DFT results

1. Cu2In2O5 (space group Pna21), (100) surface, ending in half a plane of O over Cu, In, half a plane of O, O, 2 O, In, Cu, Cu, In, 2 O, O, 2 O, In, Cu, Cu, In, 2 O and O: r2SCAN surface energy 1.38 J/m2
2. TbCuS2 (space group P2_1/c), (102) face, Cu-terminated, with Tb beneath: r2SCAN surface energy 0.52 J/m2
3. CaPb2UO6 (space group P2_1/c), (10-1) face, O-terminated, with O beneath: r2SCAN surface energy 0.60 J/m2
4. AgZnScF6 (space group P-31c), (0001) face, terminated by half a plane of Ag, with 3 F beneath: r2SCAN surface energy 0.29 J/m2